Computed values

BaO (barium monoxide) in P6$_3$/mmc by r²SCAN+rVV10 -> band-gap shift per unit pressure 3.1 meV/GPa, calculated volume deformation potential of the band gap a$_V$ -0.20 eV, calculated logarithmic volume derivative of the minimum direct bandgap -0.28 eV, inverse volume compressibility 63.0 GPa; vs experimental value: BaO (Fm-3m): bulk modulus 74.06 GPa (298 K, isothermal)
SrPtV2O8 in P-3m1 by r²SCAN -> second-order elastic constant C$_{11}$ 145 GPa, second-order elastic constant C$_{12}$ 78.5 GPa, second-order elastic constant C$_{13}$ 54.9 GPa, second-order elastic constant C$_{33}$ 106 GPa, second-order elastic constant C$_{44}$ 18.1 GPa, second-order elastic constant C$_{14}$ 17.3 GPa